NaLaOSe (R3m) | DFT (PBE) (remark: doubtful: the cell is unstable against strain in DFT) | elastic constant C11 94.69 GPa | elastic constant C12 47.77 GPa | elastic constant C13 11.98 GPa | elastic constant C33 34.15 GPa | elastic constant C44 2.57 GPa | Voigt–Reuss–Hill shear modulus 22.85 GPa
TiVO4 (I-4m2) | PET-OMat-S (machine-learned potential) | elastic constant C11 109.1 GPa | elastic constant C12 329.2 GPa | elastic constant C13 128.8 GPa | elastic constant C33 189.2 GPa | elastic constant C44 45.13 GPa
CaIn2Si2 (P4mm) | PET-OMAD-S (machine-learned potential) | elastic constant C11 69.72 GPa | elastic constant C12 29.28 GPa | elastic constant C13 23.74 GPa | elastic constant C33 62.20 GPa | elastic constant C44 -2.50 GPa
KAlGeO4 (P6_3) | MACE-MPA-0 (machine-learned potential) | elastic constant C11 89.53 GPa | elastic constant C12 28.19 GPa | elastic constant C13 25.81 GPa | elastic constant C33 159.8 GPa | elastic constant C44 -391.7 GPa | highest zone-center phonon frequency of the computed cell 967.6 cm⁻¹
ScNi4N5 (P4/mmm) | MACE-MPA-0 (machine-learned potential) | elastic constant C11 117.4 GPa | elastic constant C12 107.6 GPa | elastic constant C13 92.15 GPa | elastic constant C33 207.2 GPa | elastic constant C44 -213.4 GPa | highest zone-center phonon frequency of the computed cell 530.5 cm⁻¹
NaTaO3 (R3c) | DFT (PBEsol) (remark: doubtful: the cell is unstable against strain in DFT) | elastic constant C11 254.5 GPa | elastic constant C12 76.84 GPa | elastic constant C13 85.57 GPa | elastic constant C33 240.3 GPa | elastic constant C44 -8.97 GPa
La2GaAlO6 (R-3) | DFT (LDA) (remark: doubtful: the cell is unstable against strain in DFT) | elastic constant C11 273.1 GPa | elastic constant C12 222.4 GPa | elastic constant C13 116.3 GPa | elastic constant C33 383.8 GPa | elastic constant C44 66.04 GPa
Mg8As4Br3Cl (R-3m) | SevenNet-0 (machine-learned potential) | elastic constant C11 68.54 GPa | elastic constant C12 42.78 GPa | elastic constant C13 20.56 GPa | elastic constant C33 76.17 GPa | elastic constant C44 -6.74 GPa | highest zone-center phonon frequency of the computed cell 246.7 cm⁻¹
LiO4I (I4_1/a) | PBE+D3(BJ) (remark: doubtful: the cell is unstable against strain in DFT) | elastic constant C11 66.40 GPa | elastic constant C12 48.29 GPa | elastic constant C13 27.32 GPa | elastic constant C33 29.03 GPa | elastic constant C44 15.39 GPa
La2FeAlO6 (R-3) | DFT (PBE) (remark: not the ground state) | elastic constant C11 253.2 GPa | elastic constant C12 163.8 GPa | elastic constant C13 94.83 GPa | elastic constant C33 298.4 GPa | elastic constant C44 31.33 GPa | largest local magnetic moment (spin contribution) 3.785 μ_B
Nb2ZrTiO8 (I-42m) | MACE-MPA-0 (machine-learned potential) | elastic constant C11 346.9 GPa | elastic constant C12 157.3 GPa | elastic constant C13 112.3 GPa | elastic constant C33 261.7 GPa | elastic constant C44 -554.8 GPa | highest zone-center phonon frequency of the computed cell 650.8 cm⁻¹
ScIn3Te4 (I-42m) | DFT (LDA) | elastic constant C11 45.98 GPa | elastic constant C12 14.29 GPa | elastic constant C13 24.07 GPa | elastic constant C33 70.87 GPa | elastic constant C44 -3.79 GPa
Mn2CoAu (P4/mmm) | DFT (PBEsol) (remark: not the ground state) | elastic constant C11 224.4 GPa | elastic constant C12 109.4 GPa | elastic constant C13 156.6 GPa | elastic constant C33 194.2 GPa | elastic constant C44 111.3 GPa | polycrystalline Poisson's ratio ν (Hill average) 0.334
TiTaC (P3m1) | DFT (PBEsol) (remark: doubtful: the cell is unstable against strain in DFT) | elastic constant C11 428.0 GPa | elastic constant C12 106.0 GPa | elastic constant C13 92.28 GPa | elastic constant C33 395.1 GPa | elastic constant C44 -63.94 GPa
MnFeNi (I4mm) | DFT (PBE) (remark: not the ground state) | elastic constant C11 394.0 GPa | elastic constant C12 56.51 GPa | elastic constant C13 138.7 GPa | elastic constant C33 296.6 GPa | elastic constant C44 89.88 GPa
Hf3As2S3 (P-62m) | DFT (PBEsol) (remark: doubtful: the cell is unstable against strain in DFT) | elastic constant C11 226.6 GPa | elastic constant C12 98.61 GPa | elastic constant C13 46.00 GPa | elastic constant C33 134.8 GPa | elastic constant C44 -19.32 GPa
TiCuAl4 (P4/nmm) | EAM (force field) (remark: doubtful: it relaxed to a cell whose proportions differ from the given one's by over 8%) | elastic constant C11 59.74 GPa | elastic constant C12 116.0 GPa | elastic constant C13 75.45 GPa | elastic constant C33 89.51 GPa | elastic constant C44 3.94 GPa
CrMoCN (P3m1) | SevenNet-l3i5 (machine-learned potential) | elastic constant C11 598.8 GPa | elastic constant C12 344.0 GPa | elastic constant C13 377.9 GPa | elastic constant C33 927.9 GPa | elastic constant C44 -56.29 GPa
Cs2CdCl2F2 (I4/mmm) | SevenNet-l3i5 (machine-learned potential) | elastic constant C11 32.29 GPa | elastic constant C12 4.97 GPa | elastic constant C13 14.63 GPa | elastic constant C33 46.88 GPa | elastic constant C44 -1.84 GPa | highest zone-center phonon frequency of the computed cell 336.6 cm⁻¹
Ag2AlF5 (P4/mmm) | DFT (PBEsol) (remark: doubtful: the cell is unstable against strain in DFT) | elastic constant C11 77.59 GPa | elastic constant C12 8.52 GPa | elastic constant C13 33.05 GPa | elastic constant C33 159.1 GPa | elastic constant C44 -10.36 GPa
TiCoNi2Al2 (P3m1) | EAM (force field) | elastic constant C11 169.6 GPa | elastic constant C12 85.50 GPa | elastic constant C13 60.08 GPa | elastic constant C33 200.3 GPa | elastic constant C44 18.67 GPa
KInS2 (I-42d) | DFT (PBEsol) (remark: doubtful: the cell is unstable against strain in DFT) | elastic constant C11 66.03 GPa | elastic constant C12 25.82 GPa | elastic constant C13 19.17 GPa | elastic constant C33 19.45 GPa | elastic constant C44 10.83 GPa
In (Fm-3m) | SevenNet-0 (machine-learned potential) | elastic constant C11 31.98 GPa | elastic constant C12 29.36 GPa | elastic constant C44 -0.27 GPa
Ta2MoCo (Fm-3m) | DFT (PBE) | elastic constant C11 342.5 GPa | elastic constant C12 155.8 GPa | elastic constant C44 91.97 GPa | polycrystalline Poisson's ratio ν (Hill average) 0.314 | aggregate compressional wave velocity V_P 4.999 km s⁻¹ | transverse elastic wave velocity in the polycrystal 2.603 km s⁻¹